First-principles data

With r2SCAN+rVV10, we obtain for Na2PbCl6 (space group R-3) a V/N of 26 Å3/atom.
Calculations on Ag3(AsF6)Br2 (space group C2/m) with r²SCAN yield a V/N of 18 Å3/atom.